DFT results

## Al₂Ti in Cmmm, orthorhombic, C–vacancy complex (Cᵢ–V_Al), vacant Al 4j position, a axis shorter than b
GGA-PBEsol results
remark: not checked against measurements
formation energy relative to the most stable C site in the extreme Al-rich limit, where a native defect has zero formation energy: 2.23 eV
formation energy relative to the most stable C site in the extreme Ti-rich limit, where a native defect has zero formation energy: 1.50 eV
formation energy relative to the most stable C site, at the midpoint of the chemical potential range: 1.86 eV